Computed values

At the r2SCAN+rVV10 level, the reaction SiH2Cl2(g) → SiHCl2* + H* (dissociative adsorption) at the two atoms of one dimer (bare Si and bare Si) on clean Si(001)-2×1, calculated in a cell of four dimers (1.18 nm² cell) shows a zero-point energy correction to the activation energy from the adsorbed state of -0.03 eV, a ZPE(TS) − ZPE(separated reactants) of -0.01 eV, a zero-point energy correction to the adsorption energy before reaction of 0.02 eV and a change in zero-point energy from the separated reactants to the product of 0.02 eV.
According to r2SCAN+rVV10, the reaction O-HfCl3* + iPrOH → O-HfCl2(OiPr)* + HCl (co-reactant's ligand exchange; following O-H* + HfCl4 → O-HfCl3* + HCl; the grafted Hf is bonded to one O and one OH of the surface) on OH-terminated α-cristobalite SiO2(101), 4.9 single SiOH/nm² (1.63 nm² cell) has a zero-point energy correction to the activation energy from the adsorbed state of -0.11 eV, a ZPE(TS) − ZPE(separated reactants) of -0.04 eV, a zero-point energy correction to the adsorption energy before reaction of 0.07 eV and a change in the reaction energy on including ZPE, for separated reactants going to separated products of -0.11 eV.
According to r2SCAN+rVV10, the reaction SiCl4(g) → SiCl3* + Cl* (dissociative adsorption) at neighbouring atoms of two dimers in one row (bare Ge and bare Ge) on H/Si(001)-(2×1), H-covered everywhere but the reaction site (2.36 nm² cell) has a zero-point energy correction to the activation energy from the adsorbed state of -0.01 eV, a ZPE(TS) − ZPE(separated reactants) of 0.00 eV, a zero-point energy correction to the adsorption energy before reaction of 0.01 eV and a change in zero-point energy from the separated reactants to the product of 0.02 eV.
According to r2SCAN+rVV10, the etch step (*N)2(*NH)SiBr + HF(g) → (*N)2(*NH)SiF + HBr(g) (HF replacing Br) on β-Si3N4(0001) with 6.0 × 10¹⁴ NH2/cm² and 6.0 × 10¹⁴ NH/cm² (1.50 nm² cell) has a ZPE correction to the activation energy from the adsorbed state of -0.04 eV, a ΔZPE (separated reactants → TS) of 0.03 eV, a ZPE correction to the reactant adsorption energy of 0.06 eV and a ZPVE term in ΔE_r (sep. reactants → sep. products) of -0.03 eV.
At the r2SCAN+rVV10 level, the reaction NH2* + aniline → NHPh* + NH3 (surface group's replacement) on GaN(10-10) surface terminated by one NH2 per top-layer Ga and one H per top-layer N (0.99 nm² cell) shows a zero-point energy correction to the activation energy from the adsorbed state of 0.02 eV, a ZPE(TS) − ZPE(separated reactants) of 0.04 eV, a zero-point energy correction to the adsorption energy before reaction of 0.01 eV and a change in the reaction energy on including ZPE, for separated reactants going to separated products of -0.08 eV.